P4/mmm MnPt(001) on I-42m Cu2ZnGeSe4(001) was studied in r²SCAN+rVV10 (remark: this method failed a lab check: work of separation), where its separation work equals 1.94 J m-2.
a film of λ-LaBO3(101) on orthorhombic GeAsSe(001) was studied in r²SCAN+rVV10, where its separation work equals 0.328 J m-2, its minimum interfacial distance equals 3.00 Å and its interfacial dipole equals -0.304 eV.
Within r²SCAN+rVV10, a film of orthorhombic NbB(010) on tetragonal MgF2(100) (remark: this method failed a lab check: work of separation) is found to have a separation work of 1.01 J m-2.
a film of orthorhombic BaAg2(011) on orthorhombic BaPd(010) was studied in r²SCAN+rVV10, where its separation work equals 0.759 J m-2, its minimum interfacial distance equals 2.84 Å and its CPD equals 0.176 eV.
a film of cubic ZnS(110) on rhombohedral LaAlO3(10-14) was studied in r²SCAN+rVV10, where its separation work equals 1.37 J m-2, its minimum interfacial distance equals 1.99 Å and its interfacial dipole equals 1.26 eV.
a film of cubic SrTiO3(110) on cubic GaN(110) was studied in r²SCAN+rVV10, where its separation work equals 1.52 J m-2, its minimum interfacial distance equals 1.85 Å and its interfacial dipole equals -0.845 eV.
Within r²SCAN+rVV10, P4/mbm YB4(001) on R-3m PdCoO2(0001), fit 3 is found to have a separation work of 4.93 J m-2, a minimum interfacial distance of 2.14 Å and a CPD of -4.68 eV.
R-3m TlErS2(0001) on Pm-3m BaSnO3(100) was studied in r²SCAN+rVV10, where its separation work equals 0.346 J m-2, its minimum interfacial distance equals 2.91 Å and its interfacial dipole equals -0.00111 eV.